First-principles data

| crystal | system | method | remark | Δμ per cell on adsorption (positive for positive end outward) [e Å] | ΔE_ZPE of adsorption [eV] | adsorption entropy from harmonic vibrational frequencies at 250 °C and 1 bar [J/(mol K)] |
|---|---|---|---|---|---|---|
| hydroxylated monoclinic ZrO2(-111) with 4.5 bridging OH nm⁻² | tricarbonyl(cycloheptatriene)molybdenum adsorbed, 1.33 nm² cell | r²SCAN+rVV10 | a lower, reacted state exists; includes a rearrangement of the surface | 0.49 | 0.04 | -204 |